According to PET-MAD-S 1.6 (machine-learned potential), rocksalt ZrN has a bulk modulus of 210 GPa. In the lab, ZrN (Fm-3m) shows a bulk modulus of 249 GPa (cubic rocksalt). According to GGA-PBE, tetragonal PbSnGe2 in #115 has a bulk modulus of 40 GPa.